{"formula": "m-HfO₂", "case": "Si_Hf–Sc_Hf complex, charge -2, spin 1/2, about C1 symmetry, nucleus: Hf with 7 O at 2.03 to 2.25 Å, 3.44 Å from the atom with the most spin", "xc": "PBEsol on HSE06 geometries", "Voronoi spin population of the atom [electrons]": 0.012}
{"formula": "Si₂N₂O", "sg": "Cmc2₁", "case": "B_Si–Al_Si complex, charge +1, spin 3/2, about C1 symmetry, nucleus: Si with 1 O at 1.61 Å and 3 N at 1.69 to 1.78 Å, 1.78 Å from the atom with the most spin", "xc": "r²SCAN on HSE06 geometries", "Voronoi spin population of the atom [electrons]": -0.005}
{"formula": "ZrHfO₄", "sg": "Pc", "case": "Ta_Hf–La_Hf complex, polar orthorhombic phase, Hf and Zr in alternate (001) planes, charge +1, spin 1/2, about C1 symmetry, nucleus: Ta with 7 O at 1.87 to 2.27 Å, part of the defect, 3.75 Å from the atom with the most spin", "xc": "r²SCAN on HSE06 geometries", "remark": "a lower, rearranged state exists", "Voronoi spin population of the atom [electrons]": 0.000}
{"formula": "hafnon (HfSiO₄)", "case": "Hᵢ–La_Hf complex, charge -1, spin 1/2, about C1 symmetry, nucleus: Si with 4 O at 1.62 to 1.64 Å, 1.87 Å from the atom with the most spin", "xc": "HSE", "remark": "this charge is never the stable one", "Voronoi spin population of the atom [electrons]": 0.000, "s-orbital spin population in the atom's PAW sphere [electrons]": -0.003, "p-projected spin magnetization within the atom's PAW sphere [electrons]": -0.004, "d-orbital spin population in the atom's PAW sphere [electrons]": 0.005}
{"formula": "rutile SnO2", "sg": "P42/mnm", "case": "Os on Sn's site, charge +1, spin 3/2, about D2h symmetry, nucleus: Sn with 6 O at 2.05 to 2.11 Å, 3.21 Å from the atom with the most spin, mean of 2 alike", "xc": "HSE", "Voronoi spin population of the atom [electrons]": 0.015, "s-orbital spin population in the atom's PAW sphere [electrons]": 0.014, "p-projected spin magnetization within the atom's PAW sphere [electrons]": 0.009, "d-orbital spin population in the atom's PAW sphere [electrons]": 0.003, "N_f↑ − N_f↓ in the atom's PAW sphere [electrons]": 0.001}
{"formula": "monoclinic ZrO₂", "case": "W_Zr center, charge +1, spin 1/2, about C1 symmetry, nucleus: Zr with 7 O at 2.05 to 2.27 Å, 3.44 Å from the atom with the most spin", "xc": "PBEsol on HSE06 geometries", "Voronoi spin population of the atom [electrons]": 0.011}
{"formula": "4H-SiC", "case": "Ir_Si center, 4H polytype, charge -2, spin 3/2, on the hexagonal site of Si, about C3v symmetry, nucleus: Si with 4 C at 1.83 to 1.90 Å, 3.09 Å from the atom with the most spin, mean of 3 alike", "xc": "DD-PBE0 on HSE06 geometries", "Voronoi spin population of the atom [electrons]": 0.027}
{"formula": "quartz (SiO₂)", "sg": "P3₂21", "case": "S_O–F_O complex, charge 0, spin 1/2, about C1 symmetry, nucleus: Si with 2 O at 1.62 to 1.64 Å and 1 S at 2.11 Å, with the most spin", "xc": "PBEsol on HSE06 geometries", "remark": "this charge is never the stable one", "Voronoi spin population of the atom [electrons]": 0.562}
{"formula": "cubic Y2O3", "sg": "Ia-3", "case": "N on O's site next to a vacancy of O, charge 0, spin 1/2, about C1 symmetry, nucleus: Y with 4 O at 2.19 to 2.38 Å and 1 N at 2.20 Å, 3.71 Å from the atom with the most spin", "xc": "DD-PBE0 on HSE06 geometries", "Voronoi spin population of the atom [electrons]": 0.116}
{"formula": "A-La₂O₃", "case": "Oᵢ–Ge_La complex, charge +2, spin 1/2, about C1 symmetry, nucleus: La with 7 O at 2.34 to 2.81 Å, 4.78 Å from the atom with the most spin", "xc": "HSE", "Voronoi spin population of the atom [electrons]": 0.001}
{"formula": "zinc-blende InP", "case": "Mn_In center, charge -1, spin 5/2, about Td symmetry, nucleus: P with 4 In at 2.55 to 2.57 Å, 6.43 Å from the atom with the most spin, mean of 12 alike", "xc": "HSE", "Voronoi spin population of the atom [electrons]": 0.005, "s-orbital spin population in the atom's PAW sphere [electrons]": 0.001, "p-projected spin magnetization within the atom's PAW sphere [electrons]": 0.003}
{"formula": "MgO", "sg": "Fm-3m", "case": "B_Mg–Al_Mg complex, charge +1, spin 1/2, about Cs symmetry, nucleus: Al with 6 O at 1.91 to 2.07 Å, part of the defect, 3.5 Å from the atom with the most spin", "xc": "r²SCAN on HSE06 geometries", "Voronoi spin population of the atom [electrons]": -0.001}
{"formula": "rutile TiO2", "sg": "P42/mnm", "case": "Al on Ti's site next to F on O's site, charge -1, spin 1/2, about C1 symmetry, nucleus: Ti with 6 O at 1.92 to 2.00 Å, 3.57 Å from the atom with the most spin, mean of 2 alike", "xc": "HSE", "Voronoi spin population of the atom [electrons]": 0.016, "s-orbital spin population in the atom's PAW sphere [electrons]": 0.001, "p-projected spin magnetization within the atom's PAW sphere [electrons]": 0.001, "d-orbital spin population in the atom's PAW sphere [electrons]": 0.017}
{"formula": "diamond-cubic Ge", "sg": "Fd-3m", "case": "Au on Ge's site, at the measured lattice, charge 0, spin 1/2, about Cs symmetry, nucleus: Ge with 4 Ge at 2.45 to 2.49 Å, 4.55 Å from the atom with the most spin, mean of 2 alike", "xc": "PBEsol on HSE06 geometries", "remark": "sensitive to the k-mesh", "Voronoi spin population of the atom [electrons]": 0.014}
{"formula": "wurtzite GaN", "sg": "P6₃mc", "case": "P_N–Fe_Ga complex, charge -1, spin 2, about Cs symmetry, nucleus: Fe with 3 N at 1.99 to 2.07 Å and 1 P at 2.25 Å, part of the defect and with the most spin", "xc": "PBEsol on HSE06 geometries", "Voronoi spin population of the atom [electrons]": 3.250}
{"formula": "antiferrodistortive TiSrO₃", "case": "Os_Ti center, charge +1, spin 3/2, about C1 symmetry, nucleus: Ti with 6 O at 1.87 to 2.04 Å, 3.93 Å from the atom with the most spin, mean of 3 alike", "xc": "DD-PBE0 on HSE06 geometries", "remark": "some of the distortion may be the host's own", "Voronoi spin population of the atom [electrons]": 0.012}